When the reaction N2H4* → NH2NH* + H* on Mo(110) precovered with 2.7 N(CH3)2 per nm² (1.12 nm² cell) is calculated with optB88-vdW//rev-vdW-DF2 (remark: the same calculation in rev-vdW-DF2 missed its lab check on clean surfaces' barriers), the activation barrier from the adsorbed reactant is 0.46 eV, the reverse activation barrier from the separately adsorbed products is 1.91 eV and the energy of the transition state less that on the clean surface, both relative to the gas is 0.20 eV.

When the loss of one H atom from adsorbed NH₃ to the Rh(111) surface, leaving NH₂* and H*, at a CO precoverage of 9.9 per nm² (1.01 nm² surface supercell) is calculated with RPBE//rev-vdW-DF2, the activation barrier from the adsorbed reactant is 2.07 eV, the reverse activation barrier from the separately adsorbed products is 0.97 eV, the energy of the transition state relative to the gas-phase reactant is 1.51 eV and the energy of the transition state less that on the clean surface, both relative to the gas is 0.58 eV.

When the decomposition of surface-bound CHCO to surface-bound CHC and oxygen adatom on Ir(100) is calculated with rev-vdW-DF2 (remark: this method missed its lab check), the activation barrier from the adsorbed reactant is 1.57 eV.